First-principles data

Task: estimate the r²SCAN result for zinc-blende copper monochloride.
Answer: mass per unit volume 4.275 g/cm³, average nearest-neighbor distance 2.320 Å, cell length a 5.358 Å and avg. NN distance at the Cl site (4 neighbors) 2.320 Å
When it is measured, the density is 4.14 g/cm³ (γ, zincblende) and a = 5.41 Å (zincblende (B3), 298 K).